DFT-r2SCAN run on cubic TlIrNbLi [F-43m, #216], in the LiNbIrAl lattice finished: theoretical band gap = 1.0 eV
DFT-HSE06 run on cubic InFeRuNb [F-43m, #216], under biaxial strain of +3% in the (001) plane (remark: doubtful) finished: theoretical band gap = 0.9 eV
DFT-HSE06 run on orthorhombic Al4CO4 [Cmc21, #36] finished: theoretical band gap = 5.2 eV
HSE12 run on In2Ga2BAs5 [I-4m2] finished: theoretical band gap = 0.9 eV
DFT-HSE06 run on Zr4SnC2Se [P-6m2], -1.5% biaxial strain in the (0001) plane finished: theoretical band gap = 0.0 eV
DFT-PBEsol run on tetragonal Ag3Ni12Co [P4/mmm, #123] finished: theoretical band gap = 0.0 eV
HSE06+D3(BJ) run on monoclinic C10H4Br2N4S4 [P21/c, #14] finished: theoretical band gap = 1.8 eV
HSEsol run on orthorhombic Ga2Zn3Ni3 [Pmmm, #47] finished: theoretical band gap = 0.0 eV
DFT-HSE06 run on tetragonal AsO2 [I41/amd, #141] finished: theoretical band gap = 0.0 eV
DFT-HSE06 run on triclinic BiCu2SrF8 [P-1, #2] finished: theoretical band gap = 0.0 eV
HSE12s+SOC run on CuAgSbO3 [Pc], on the lattice of CuAgBiO3 finished: theoretical band gap = 2.3 eV
DFT-HSE06 run on rhombohedral PbSe [R3m, #160] finished: theoretical band gap = 1.9 eV [experimental value: PbSe (cubic, Fm-3m): band gap = 0.28 eV]